First-principles data

We ran GGA-PBEsol on diamond (111) terminated with 2/3 F and 1/3 H under −1.5% strain and found that its grafting energy is 0.704 eV per site.

We ran VASP (PBE) on C-face 3C-SiC(111) terminated with 2/3 H and 1/3 F under −0.5% strain and found that its grafting energy is 0.476 eV per site.

When CN bound to the Si face of β-SiC(111) is calculated with our DFT code (LDA), the grafting energy is 0.199 eV per site, the ionisation potential is 10.8 eV and the electron affinity is 9.49 eV.

When the C-terminated 3C-SiC(111) surface functionalized with a 1:1:1 CN/F/P monolayer at a strain of +2.5% is calculated with GGA-PBEsol, the grafting energy is 0.427 eV per site.

When ⅔ Cl + ⅓ As on Ge(111) at +3% strain is calculated with GGA-PBEsol, the grafting energy is -0.298 eV per site.

When ⅔ H + ⅓ I on Si(111) at −3% strain is calculated with GGA-PBEsol, the grafting energy is -0.272 eV per site.

We ran GGA-PBEsol on Si(111) terminated with 2/3 NC and 1/3 H under +1% strain and found that its grafting energy is -0.210 eV per site.

We ran GGA-PBEsol on Si(111) with mixed Cl/H/SiH₃ termination (1/3 ML each) under −2.5% strain and found that its grafting energy is -0.281 eV per site.